β-Si3N4 (P63/m), Cr on Si's site, charge +1, spin 1/2, about Cs symmetry, nucleus: N with 2 Si at 1.76 Å and 1 Cr at 1.79 Å, 1.79 Å from the atom with the most spin | hybrid DFT (HSE06) | ¹⁴N A-tensor eigenvalue of smallest magnitude: 1.72 MHz | nitrogen-14 hyperfine interaction tensor eigenvalue with the middle absolute value: -7.47 MHz | ¹⁴N hyperfine A-tensor eigenvalue with the largest absolute value: -8.96 MHz | core contribution to A$_{iso}$(¹⁴N): -1.37 MHz
wurtzite GaN, Cu$_\text{Ga}$ center, charge +1, spin 3/2, about C3v symmetry, nucleus: N with 1 Cu at 1.96 Å and 3 Ga at 1.97 Å, 1.96 Å from the atom with the most spin | hybrid DFT (HSE06) | ¹⁴N A-tensor eigenvalue of smallest magnitude: 4.73 MHz | nitrogen-14 hyperfine interaction tensor eigenvalue with the middle absolute value: 4.73 MHz | ¹⁴N hyperfine A-tensor eigenvalue with the largest absolute value: 20.9 MHz | core contribution to A$_{iso}$(¹⁴N): -7.27 MHz
h-BN (P63/mmc), vacancy of B next to interstitial H, at the measured lattice, charge -1, spin 1/2, about C2v symmetry, nucleus: N with 3 B at 1.44 to 1.48 Å, 2.46 Å from the atom with the most spin, mean of 2 alike | hybrid DFT (HSE06) | ¹⁴N A-tensor eigenvalue of smallest magnitude: 6.60 MHz | nitrogen-14 hyperfine interaction tensor eigenvalue with the middle absolute value: 6.62 MHz | ¹⁴N hyperfine A-tensor eigenvalue with the largest absolute value: 10.9 MHz | core contribution to A$_{iso}$(¹⁴N): -1.20 MHz
Si2N2O (Cmc21), vacancy of N, charge -2, spin 1/2, about C1 symmetry, nucleus: N with 3 Si at 1.70 to 1.80 Å, 3.88 Å from the atom with the most spin | hybrid DFT (HSE06) | ¹⁴N A-tensor eigenvalue of smallest magnitude: 25.7 MHz | nitrogen-14 hyperfine interaction tensor eigenvalue with the middle absolute value: 25.9 MHz | ¹⁴N hyperfine A-tensor eigenvalue with the largest absolute value: 30.4 MHz | core contribution to A$_{iso}$(¹⁴N): -0.91 MHz